First-principles data

Compound & Case & Theory & Remark & Result \\
\hline
W_Ga + F near the interface of amorphous Al$_2$O$_3$ on amorphous InGaZnO$_4$ & 2.4 Å from interface 1 on the amorphous InGaZnO$_4$ side & HISS & one site in one model; includes a wider rearrangement of the stack; not checked against measurements & energy change on passivation, atoms exchanged with F$_2$ molecules, Fermi level at midgap of amorphous InGaZnO$_4$ (negative if exothermic) -3.50 eV; passivation reaction energy at the midgap Fermi level of amorphous InGaZnO$_4$, HF consumed and 1/2 H$_2$ formed (negative if exothermic) -0.46 eV \\
V_O–2F complex near the a-SiO$_2$/a-InGaZnO$_4$ interface in model 2 & 1.7 Å from interface 1 on the amorphous SiO$_2$ side & r²SCAN & one site in one model; includes a wider rearrangement of the stack; not checked against measurements & energy change on passivation, atoms exchanged with F$_2$ molecules, Fermi level at midgap of amorphous InGaZnO$_4$ (negative if exothermic) -9.03 eV; passivation reaction energy (negative if exothermic) from 2 HF, releasing H$_2$, Fermi level at mid-gap of amorphous InGaZnO$_4$ -3.40 eV \\
regular C-C bond with added 2 F near the interface of SiO2 on the polar faces of 4H-SiC (model 4) & distance from interface 1 1.1 Å, within 4H-SiC, (0001) Si-face in contact with SiO$_2$ & HISS & one site in one model; the defect moves or rebonds away from this site; not checked against measurements & passivation reaction energy E$_r$ w.r.t. F$_2$ molecules, with the Fermi energy at the centre of the 4H-SiC band gap (negative values exothermic) -3.46 eV; passivation reaction energy (negative if exothermic) from 2 HF, releasing H2 (Fermi level at mid-gap of 4H-SiC) 2.62 eV \\
O-deficient site (V_O) with added F close to the a-HfO$_2$/a-InGaZnO$_4$ interface & 1.1 Å from interface 1 on the amorphous HfO$_2$ side & r²SCAN & one site in one model; a nearby site is lower; a lower state of another sort isn't counted; a lower structure may be missing; includes a wider rearrangement of the stack; not checked against measurements & energy change on passivation, atoms exchanged with F$_2$ molecules, Fermi level at midgap of amorphous InGaZnO$_4$ (negative if exothermic) -4.84 eV; passivation reaction energy at the midgap Fermi level of amorphous InGaZnO$_4$, HF consumed and 1/2 H$_2$ formed (negative if exothermic) -2.02 eV \\
regular Si-Si bond with added F near the interface of nitrided SiO2 on Si(001) & 1.2 angstroms inside the silicon from interface 1 & r²SCAN & one site in one model; not checked against measurements & passivation energy relative to F$_2$ molecules (negative if exothermic) with the Fermi level at Si midgap -3.46 eV; passivation reaction energy ΔE$_r$ (products minus reactants, HF source, 1/2 H$_2$ by-product, E$_F$ at mid-gap of Si) -0.64 eV \\
O vacancy with added F near the interface of Al2O3 on As-terminated In0.5Ga0.5As(001) & 1.0 Å into the amorphous Al2O3 from interface 1, the upper As-terminated (001) face of In0.5Ga0.5As against Al2O3 & HSE06 & one site in one model; includes a wider rearrangement of the stack; not checked against measurements & E$_{pass}$ (vs. F$_2$ molecules, E$_F$ at In$_{0.5}$Ga$_{0.5}$As midgap, exothermic if negative) -3.96 eV; passivation reaction energy (negative if exothermic) from HF, releasing 1/2 H2 (Fermi level at mid-gap of In0.5Ga0.5As) -1.06 eV \\
O-deficient site (V_O) with added F close to the a-HfO$_2$/a-In$_3$GaZn$_2$O$_8$ interface & 5.1 Å from interface 1 on the amorphous HfO$_2$ side & r²SCAN & one site in one model; the defect moves or rebonds away from this site; a lower structure may be missing; not checked against measurements & energy change on passivation, atoms exchanged with F$_2$ molecules, Fermi level at midgap of amorphous In$_3$GaZn$_2$O$_8$ (negative if exothermic) -4.03 eV; passivation reaction energy at the midgap Fermi level of amorphous In$_3$GaZn$_2$O$_8$, HF consumed and 1/2 H$_2$ formed (negative if exothermic) -1.21 eV \\
V_O + 2 F near the a-HfO$_2$/a-In$_2$O$_3$ interface & 5.4 Å from interface 1 on the amorphous HfO$_2$ side & HSE06 & one site in one model; a nearby site is lower; a lower state of another sort isn't counted; a lower structure may be missing; not checked against measurements & energy change on passivation, atoms exchanged with F$_2$ molecules, Fermi level at midgap of amorphous In$_2$O$_3$ (negative if exothermic) -5.53 eV; passivation reaction energy (negative if exothermic) from 2 HF, releasing H$_2$, Fermi level at mid-gap of amorphous In$_2$O$_3$ 0.28 eV \\
V_O + 2 F near the a-Al$_2$O$_3$/a-InGaZn$_4$O$_7$ interface & 0.7 Å from interface 1 on the amorphous Al$_2$O$_3$ side & HSE06 & one site in one model; includes a wider rearrangement of the stack; a lower structure may be missing; not checked against measurements & energy change on passivation, atoms exchanged with F$_2$ molecules, Fermi level at midgap of amorphous InGaZn$_4$O$_7$ (negative if exothermic) -4.91 eV; passivation reaction energy (negative if exothermic) from 2 HF, releasing H$_2$, Fermi level at mid-gap of amorphous InGaZn$_4$O$_7$ 0.90 eV \\
O vacancy with 2 added F atoms near the amorphous Al$_2$O$_3$/bixbyite In$_2$O$_3$(001) interface & 5.2 Å from interface 1 on the amorphous Al$_2$O$_3$ side & HISS & one site in one model; a nearby site is lower; a lower state of another sort isn't counted; a lower structure may be missing; not checked against measurements & passivation energy (negative if exothermic) referenced to molecular F$_2$, for E$_F$ at mid-gap in bixbyite In$_2$O$_3$ -6.77 eV; passivation reaction energy (negative if exothermic) from 2 HF, releasing H2 (Fermi level at mid-gap of bixbyite In2O3) -0.69 eV \\
V_O + 2 F near the a-Al$_2$O$_3$/a-In$_3$GaZn$_2$O$_8$ interface & 2.6 Å from interface 1 on the amorphous In$_3$GaZn$_2$O$_8$ side & HSE06 & one site in one model; the defect moves or rebonds away from this site; a lower structure may be missing; not checked against measurements & energy change on passivation, atoms exchanged with F$_2$ molecules, Fermi level at midgap of amorphous In$_3$GaZn$_2$O$_8$ (negative if exothermic) -5.48 eV; passivation reaction energy (negative if exothermic) from 2 HF, releasing H$_2$, Fermi level at mid-gap of amorphous In$_3$GaZn$_2$O$_8$ 0.33 eV \\